DFT results

PBE predicts that ordered Sn0.25Si0.75O2 (C2/m) (-3% biaxial strain in the (010) plane, other dimensions held) has a direction-averaged hole mass mh (harmonic mean) of 1.291 mₑ, a ΔE vs. the undeformed cell of 29.70 meV atom⁻¹ and a half-trace of the in-plane stress tensor (compression negative) of -18.48 GPa.